Compound & Space group & System & Method & Remark & Result & experiment \\
\hline
Al6Se5S & P3m1, No. 156 & - & HLE17 & - & hole effective mass m_h* harmonically averaged over directions 0.676 m_e & - \\
beryllium thallium titanium telluride BeTl2TiTe4 & Fmm2, No. 42 & - & PET-OMat-S (machine-learned potential) & without LO-TO splitting & highest Γ-point phonon frequency 399 cm-1 & - \\
PbNbO3 & Pm-3m & - & DFT-PBEsol & without LO-TO splitting & highest Γ-point phonon frequency 552 cm-1 & - \\
neptunium sulfide NpS & Fm-3m, No. 225 & +2.4% biaxial strain in the (001) plane & DFT-HSE06 & doubtful: the cells may be in different spin or electronic states, so their differences needn't come from the stated change & density of states within about 0.2 eV of the Fermi energy 0.442 states/eV per atom; degree of spin polarisation around E_F 16.83 %; maximum site-projected spin moment 3.728 μB; E_strained − E_unstrained -196.4 meV/atom; mean biaxial stress (tension positive) 0.640 GPa & unstrained NpS (Fm-3m): ordered moment 0.9 μB (for Np, 4.2 K) \\
Pb3SnSe4 & C2/m & at 1 GPa & DFT-HSE06 & - & calculated band gap 0.40 eV & - \\
vanadium nickel germanide VNi6Ge6 & P6/mmm, No. 191 & - & PBEsol+SOC & - & calculated band gap 0.00 eV & - \\
Cd2Hg2Te3S & P1 & -3% uniaxial strain along [001], other dimensions held & HSE03 & - & calculated band gap 0.60 eV & - \\
neodymium copper oxide Nd2CuO4 & I4/mmm, No. 139 & at 4.5 GPa & r²SCAN-L & - & magnetic moment per atom 0.83 μB per atom & - \\
chromium iron hydride CrFeH & Pmma, No. 51 & -0.75% biaxial strain in the (100) plane & LAK & - & calculated band gap 0.00 eV & - \\
intermetallic RuPtRhAl & F-43m, No. 216 & on the lattice of RuPtNiAl & AM05 & - & mean Fermi speed 2.253 10⁵ m/s & - \\
intermetallic W2Ni2AgAu & Imma, No. 74 & - & MACE-MPA-0 (machine-learned potential) & - & bulk modulus B_0 177 GPa & - \\
Ti3GeN2 & P63/mmc, No. 194 & - & PBEsol+DMFT & - & calculated band gap 0.00 eV & - \\
Pb3CdSe2Te2 & R-3m, No. 166 & -1.5% biaxial strain in the (11-20) plane & DFT-HSE06 & - & calculated E_g (direct) 1.188 eV & - \\
Mg2YSbO6 & R3, No. 146 & on the lattice of Mg2YBiO6 & TASK & - & calculated E_g (direct) 5.423 eV & - \\
CdI2 & - & sheet & DFT-r2SCAN & - & effective mass of electrons 0.48 m_e & - \\
YRuPO & P4/nmm, No. 129 & +1% biaxial strain in the (001) plane & vdW-DF2 & - & calculated band gap 0.00 eV & - \\